{"formula": "Mg5La", "sg": "P4/mmm", "xc": "DFT-PBEsol", "enthalpy of formation [eV/atom]": -0.04}
{"formula": "LiBa4Ta3O12", "sg": "Im-3m", "xc": "GW (G0W0 from r2SCAN)", "calculated lowest direct band-gap energy E_dir [eV]": 4.795, "median optical transition energy [eV]": 10.43}